La2O12S3 [C2/c] by r²SCAN → optical permittivity ε_opt 2.74, lowest zone-center optical phonon frequency 40 cm^-1, maximum phonon frequency ω_max at Γ (with NAC) 1310 cm^-1
Al2B2KNaO7 [C2] by r²SCAN → optical permittivity ε_opt 2.33, min. optical phonon freq. 50 cm^-1, maximum phonon frequency ω_max at Γ (with NAC) 1414 cm^-1, Pekar factor 1/ε∞ − 1/ε_0 0.281
KNO2 [Cm] by r²SCAN → optical permittivity ε_opt 2.05, lowest zone-center optical phonon frequency 87 cm^-1, maximum phonon frequency ω_max at Γ (with NAC) 1361 cm^-1, mean polar phonon frequency 134 cm^-1
Ra2BaI3F3 [Cmme] by r²SCAN → optical permittivity ε_opt 3.42, min. optical phonon freq. 43 cm^-1, frequency of the highest phonon mode 289 cm^-1
Li2GeTe2 [Pmn21] by r²SCAN → optical permittivity ε_opt 15.57
ClCsO2 [Cmcm] by r²SCAN → optical permittivity ε_opt 2.60
BaThN2 [P63/mmc] by r²SCAN → optical permittivity ε_opt 7.89, lowest zone-center optical phonon frequency 39 cm^-1, maximum phonon frequency ω_max at Γ (with NAC) 497 cm^-1, mean polar phonon frequency 147 cm^-1
BeBrCl [Cmc2_1] by r²SCAN → optical permittivity ε_opt 3.05
Bi2TeO6 [P21/c] by r²SCAN → optical permittivity ε_opt 5.44
O3-NaO2Sc by r²SCAN → optical permittivity ε_opt 3.56, min. optical phonon freq. 172 cm^-1, maximum phonon frequency ω_max at Γ (with NAC) 659 cm^-1, Pekar factor 1/ε∞ − 1/ε_0 0.213
F6HfTl2 [Fm-3m] by r²SCAN → optical permittivity ε_opt 2.67, lowest zone-center optical phonon frequency -54 cm^-1, maximum phonon frequency ω_max at Γ (with NAC) 588 cm^-1
B3Na3O9Sm2 [Cm] by r²SCAN → optical permittivity ε_opt 3.01, lowest zone-center optical phonon frequency 45 cm^-1, maximum phonon frequency ω_max at Γ (with NAC) 1396 cm^-1, mean polar phonon frequency 70 cm^-1
CdSnTe4Tl2 [I-42m] by r²SCAN → optical permittivity ε_opt 11.74
BMgO4Sb [Pnma] by HSE06 → optical permittivity ε_opt 3.21, lowest zone-center optical phonon frequency 65 cm^-1, maximum phonon frequency ω_max at Γ (with NAC) 1408 cm^-1
AsCuK2 [Cmcm] by r²SCAN → optical permittivity ε_opt 5.99
CsHf2LiS5 [Cmcm] by r²SCAN → optical permittivity ε_opt 5.49
wurtzite BeS by r²SCAN → optical permittivity ε_opt 4.94, lowest zone-center optical phonon frequency 167 cm^-1, maximum phonon frequency ω_max at Γ (with NAC) 671 cm^-1, mean polar phonon frequency 562 cm^-1
BF6K2Na [Fm-3m] by HSE06 → optical permittivity ε_opt 2.01, lowest zone-center optical phonon frequency 110 cm^-1, maximum phonon frequency ω_max at Γ (with NAC) 708 cm^-1, Pekar factor 1/ε∞ − 1/ε_0 0.432
BeNaO4P [P2_1/c] by r²SCAN → optical permittivity ε_opt 2.36
Br2O11Te4Zr2 [P-1] by r²SCAN → optical permittivity ε_opt 4.64
BaCoH6Na [P4/nmm] by r²SCAN → optical permittivity ε_opt 3.54, lowest zone-center optical phonon frequency 67 cm^-1, maximum phonon frequency ω_max at Γ (with NAC) 1909 cm^-1
scheelite-type NaTcO4 [I41/a] by r²SCAN → optical permittivity ε_opt 3.05, min. optical phonon freq. 99 cm^-1, maximum phonon frequency ω_max at Γ (with NAC) 966 cm^-1, frequency ω for in-phase motion of sodium and its periodic copies 142 cm^-1
Lu3CuSiS7 [P63] by r²SCAN → optical permittivity ε_opt 6.96, lowest zone-center optical phonon frequency 40 cm^-1, maximum phonon frequency ω_max at Γ (with NAC) 559 cm^-1, mean polar phonon frequency 139 cm^-1
KLiF2 [I-42d] by r²SCAN → optical permittivity ε_opt 1.94, lowest zone-center optical phonon frequency 102 cm^-1, maximum phonon frequency ω_max at Γ (with NAC) 603 cm^-1
CsSbO2 [C2/c] by HSE06 → optical permittivity ε_opt 3.19, lowest zone-center optical phonon frequency 40 cm^-1, maximum phonon frequency ω_max at Γ (with NAC) 671 cm^-1
HNa2O4P [Pmn2_1] by r²SCAN → optical permittivity ε_opt 2.09, lowest zone-center optical phonon frequency 84 cm^-1, maximum phonon frequency ω_max at Γ (with NAC) 3125 cm^-1, mean polar phonon frequency 218 cm^-1
F2Mg [C2/m] by r²SCAN → optical permittivity ε_opt 1.79 [observed: F2Mg (rutile, P42/mnm): electronic permittivity = 1.9]
F5KMg2 [P-62m] by r²SCAN → optical permittivity ε_opt 1.89, min. optical phonon freq. 89 cm^-1, maximum phonon frequency ω_max at Γ (with NAC) 651 cm^-1, Pekar factor 1/ε∞ − 1/ε_0 0.374
As3Be4Cu [Ibca] by r²SCAN → optical permittivity ε_opt 11.19, lowest zone-center optical phonon frequency 64 cm^-1, maximum phonon frequency ω_max at Γ (with NAC) 572 cm^-1
Ba2BiBrCl6 [Immm] by r²SCAN → optical permittivity ε_opt 4.15
LiSCN [Pmn21] by r²SCAN → optical permittivity ε_opt 3.24, lowest zone-center optical phonon frequency 52 cm^-1, maximum phonon frequency ω_max at Γ (with NAC) 2092 cm^-1, mean polar phonon frequency 217 cm^-1
Na2O3Pb2 [R32] by r²SCAN → optical permittivity ε_opt 4.75, min. optical phonon freq. -126 cm^-1, maximum phonon frequency ω_max at Γ (with NAC) 630 cm^-1